DFT results

At the SevenNet-l3i5 (machine-learned potential) level, rock-salt TmS shows a cell volume per atom of 20.0 Å³/atom.